Ba2Pd2S3Se in No. 46 / MACE-MPA-0+D3(BJ) (machine-learned potential) / formation enthalpy -1.27 eV/atom
Au3Ti in No. 59 / r2SCAN / formation enthalpy -0.36 eV/atom
BiCdLi in No. 63 / PET-OMAD-S (machine-learned potential) (remark: doubtful: it includes the strain energy of another functional's geometry) / formation enthalpy -0.13 eV/atom
CrCu2Ni5 in No. 139 / PBEsol / formation enthalpy 0.00 eV/atom
Fe2Ni2Pd2Pt in No. 12 / TM (remark: doubtful: it includes the strain energy of another functional's geometry) / formation enthalpy -0.07 eV/atom
VNi6Si in P4/mmm / PET-OMat-S (machine-learned potential) / formation enthalpy -0.33 eV/atom
PbTe3 in No. 129 / PBEsol / formation enthalpy -0.13 eV/atom
beta-Cr2N in P-31m / RPA@r2SCAN / formation enthalpy -0.39 eV/atom [expt.: formation enthalpy = -30.5 kcal/mol (298 K)]
HRhS2 in No. 31 / LDA (remark: doubtful: it includes the strain energy of another functional's geometry) / formation enthalpy -0.49 eV/atom
Mo2Se in No. 164 / rev-vdW-DF2 / formation enthalpy 0.19 eV/atom
NOFCl2 in P21/c / r2SCAN+D3(BJ) / formation enthalpy -0.06 eV/atom
Al3B2As5 in Imm2 / PET-OMAD-S (machine-learned potential) / formation enthalpy -0.12 eV/atom